Calculated properties

compound  space group  theory  result
Mg2Si5N8  Cc, No. 9  r²SCAN  r.m.s. amplitude of vibration of magnesium parallel to the a axis at 298 K 0.095 Å; Mg rms displacement from equilibrium along b, ⟨u_b²⟩^(1/2), at 298 K 0.074 Å; root mean square atomic displacement (Mg, ∥ c, 298 K) 0.083 Å; r.m.s. amplitude of vibration of silicon parallel to the a axis at 298 K 0.054 Å; Si rms displacement from equilibrium along b, ⟨u_b²⟩^(1/2), at 298 K 0.054 Å; root mean square atomic displacement (Si, ∥ c, 298 K) 0.052 Å
Mg2CoV2O8  Cmce  r2SCAN+U  r.m.s. amplitude of vibration of vanadium parallel to the a axis at 298 K 0.065 Å; V rms displacement from equilibrium along b, ⟨u_b²⟩^(1/2), at 298 K 0.059 Å; root mean square atomic displacement (V, ∥ c, 298 K) 0.061 Å; r.m.s. amplitude of vibration of oxygen parallel to the a axis at 298 K 0.079 Å; O rms displacement from equilibrium along b, ⟨u_b²⟩^(1/2), at 298 K 0.079 Å; root mean square atomic displacement (O, ∥ c, 298 K) 0.079 Å
K2NaRuF6  P21/c, No. 14  r²SCAN  r.m.s. amplitude of vibration of potassium parallel to the a axis at 298 K 0.161 Å; K rms displacement from equilibrium along b, ⟨u_b²⟩^(1/2), at 298 K 0.162 Å; root mean square atomic displacement (K, ∥ c, 298 K) 0.148 Å; r.m.s. amplitude of vibration of sodium parallel to the a axis at 298 K 0.105 Å; Na rms displacement from equilibrium along b, ⟨u_b²⟩^(1/2), at 298 K 0.104 Å; root mean square atomic displacement (Na, ∥ c, 298 K) 0.106 Å
NaMg3Al6Si6O18(BO3)3(OH)4  R3m  r²SCAN  root mean square atomic displacement (Na, ∥ c, 298 K) 0.092 Å; Na RMS displacement ⊥ c at 298 K 0.150 Å; root mean square atomic displacement (Mg, ∥ c, 298 K) 0.082 Å; Mg RMS displacement ⊥ c at 298 K 0.066 Å; root mean square atomic displacement (Al, ∥ c, 298 K) 0.062 Å; Al RMS displacement ⊥ c at 298 K 0.061 Å
Mg4ZnO5  C2/m, No. 12  r²SCAN  r.m.s. amplitude of vibration of magnesium parallel to the a axis at 298 K 0.064 Å; Mg rms displacement from equilibrium along b, ⟨u_b²⟩^(1/2), at 298 K 0.064 Å; root mean square atomic displacement (Mg, ∥ c, 298 K) 0.064 Å; r.m.s. amplitude of vibration of zinc parallel to the a axis at 298 K 0.068 Å; Zn rms displacement from equilibrium along b, ⟨u_b²⟩^(1/2), at 298 K 0.070 Å; root mean square atomic displacement (Zn, ∥ c, 298 K) 0.068 Å
BaCu2CoSe4  Ama2  r²SCAN  r.m.s. amplitude of vibration of cobalt parallel to the a axis at 298 K 0.107 Å; Co rms displacement from equilibrium along b, ⟨u_b²⟩^(1/2), at 298 K 0.113 Å; root mean square atomic displacement (Co, ∥ c, 298 K) 0.109 Å; r.m.s. amplitude of vibration of selenium parallel to the a axis at 298 K 0.112 Å; Se rms displacement from equilibrium along b, ⟨u_b²⟩^(1/2), at 298 K 0.123 Å; root mean square atomic displacement (Se, ∥ c, 298 K) 0.119 Å
YMgO(BO3)  Pnma, No. 62  r²SCAN  r.m.s. amplitude of vibration of boron parallel to the a axis at 298 K 0.072 Å; B rms displacement from equilibrium along b, ⟨u_b²⟩^(1/2), at 298 K 0.094 Å; root mean square atomic displacement (B, ∥ c, 298 K) 0.066 Å; r.m.s. amplitude of vibration of oxygen parallel to the a axis at 298 K 0.076 Å; O rms displacement from equilibrium along b, ⟨u_b²⟩^(1/2), at 298 K 0.120 Å; root mean square atomic displacement (O, ∥ c, 298 K) 0.073 Å
Y2WO6  P212121, No. 19  r²SCAN  r.m.s. amplitude of vibration of oxygen parallel to the a axis at 298 K 0.085 Å; O rms displacement from equilibrium along b, ⟨u_b²⟩^(1/2), at 298 K 0.085 Å; root mean square atomic displacement (O, ∥ c, 298 K) 0.081 Å